DFT (PBEsol) run on Ag4AuNiSn2 (space group P-4m2), on the lattice of Ag4CuNiSn2 finished: mean nearest-neighbour distance = 2.774 Å, mean distance between the gold site and the 12 closest atoms = 2.816 Å
DFT (PBEsol) run on tantalum manganese boride (TaMnB₄) (space group R3m, rhombohedral), (0001)-plane biaxial strain: +2%, cell clamped out of plane finished: mean nearest-neighbour distance = 1.930 Å, distance from boron to the closest atom in its first coordination shell = 1.764 Å, maximum first-shell bond length around boron = 2.051 Å
DFT (PBEsol) run on hafnium zirconium oxide (HfZr₃O₈) (space group Cmmm, orthorhombic), at the lattice parameters of HfTi₃O₈ finished: mean nearest-neighbour distance = 1.979 Å, mean distance between the zirconium site and the 6 closest atoms = 1.993 Å
r2SCAN+D3(BJ) run on Mo4S3Se4Te (space group Cm), +1.6% uniaxial strain along [010], other dimensions held finished: mean nearest-neighbour distance = 2.472 Å, distance from selenium to the closest atom in its first coordination shell = 2.514 Å, maximum first-shell bond length around selenium = 2.539 Å